Calculated properties

When MgSSe5Zn5 in Pm is calculated with MACE-MPA-0+D3(BJ) (machine-learned potential), the cell volume per atom is 23 Å3/atom. We ran LDA on GeKP in P3m1 and found that its cell volume per atom is 24 Å3/atom.